Computed values

At the HSE06 hybrid DFT level, K2AgVSe4 (Fddd) shows a calculated minimum direct band gap of 2.00 eV and a bandgap calculated with spin–orbit coupling (SOC) of 1.91 eV.
At the r²SCAN+rVV10 level, Ir2Os (Immm) shows a formation enthalpy of 0.0 eV atom⁻¹.
According to r2SCAN meta-GGA, AgPb3Sc5 (P63/mcm) has a formation enthalpy of -0.5 eV atom⁻¹.
At the r²SCAN+rVV10 level, LiRh8CuIn10 (P4/m) shows a magnetic moment of 0.0 μB/atom.